First-principles data

| compound | space group | system | functional | remark | defect formation energy [eV] |
|---|---|---|---|---|---|
| Sn$_{3}$Y$_{2}$La$_{3}$ | P6$_{3}$/mcm | neutral Y$_{Sn}$, supercell size: 32 atoms, reference: pure elements | DFT (LDA) | doubtful: it includes the strain energy of another functional's geometry | 2.47 |
| Ga$_{2}$PdY$_{3}$Mg$_{3}$ | P31m | neutral Pd$_{Mg}$, supercell size: 27 atoms, reference: pure elements | optB88-vdW | doubtful: it includes the strain energy of another functional's geometry | -0.43 |
| tetragonal dimagnesium cobalt pentahydride | - | neutral Mg$_{Co}$, supercell size: 32 atoms, reference: pure elements | DFT-r2SCAN | - | 4.13 |
| TiMo3Se4Te4 | P3m1 | neutral Mo vacancy (site 2 of 3), 36-atom cell, from the pure elements | PET-OMat-S (machine-learned potential) | doubtful: it includes the strain energy of another functional's geometry | 3.46 |
| potassium tribromide | R$\bar{3}$m | neutral V$_{Br}$ (2-fold site), bromine-rich, 32 atoms/cell | PET-OMat-S (machine-learned potential) | - | 1.09 |
| RuMnV$_{6}$ | Amm2 | neutral vanadium on the manganese site, supercell size: 32 atoms, reference: pure elements | MACE-MPA-0 (machine-learned potential) | - | 0.27 |
| ordered In$_{0.6}$Al$_{0.4}$As$_{0.2}$Sb$_{0.8}$ | C2 | neutral V$_{Sb}$ (next to 2 Al and 2 In), supercell size: 30 atoms, reference: pure elements | r2SCAN+D3(BJ)-ATM+SOC | doubtful: it includes the strain energy of another functional's geometry | 3.38 |
| ordered In$_{0.4}$Al$_{0.6}$P | Cm | neutral V$_{Al}$ (site 2 of 3), supercell size: 30 atoms, reference: pure elements | DFT-PBEsol | doubtful | 5.00 |
| elemental silicon | P222$_{1}$ | neutral H$_{i}$, supercell size: 72 atoms, reference: pure elements | DFT-PBEsol | - | 1.26 |
| Ni$_{4}$CoFe | Pmm2 | neutral Ni$_{Fe}$, supercell size: 36 atoms, reference: pure elements | DFT-r2SCAN | - | 0.22 |
| Ga$_{2}$Ir$_{2}$La | I4/mmm | neutral La$_{Ga}$, supercell size: 25 atoms, reference: pure elements | r2SCAN+SOC | doubtful: it includes the strain energy of another functional's geometry | 2.29 |
| HfVS4 | P-3m1 | neutral Hf-on-V antisite, 36-atom cell, from the pure elements | HSE06+D3(BJ) | doubtful: it includes the strain energy of another functional's geometry | -2.69 |
| ordered In$_{0.75}$Ga$_{0.25}$P | Pmm2 | neutral In$_{Ga}$, supercell size: 32 atoms, reference: pure elements | PET-OMat-S+D3(BJ) (machine-learned potential) | - | 0.37 |
| Cu$_{6}$ScO$_{8}$ | Fm$\bar{3}$m | neutral Cu$_{i}$, supercell size: 60 atoms, reference: pure elements | DFT-r2SCAN | - | 1.93 |
| CoGeTe | Pbca | neutral Co vacancy, 24-atom cell, from the pure elements | SevenNet-l3i5 (machine-learned potential) | - | 1.10 |
| Pd3Sn | I4/mmm | neutral Sn-on-Pd antisite (site 2 of 2), 32-atom cell, Pd-rich | r2SCAN+SOC | doubtful: it includes the strain energy of another functional's geometry | 3.23 |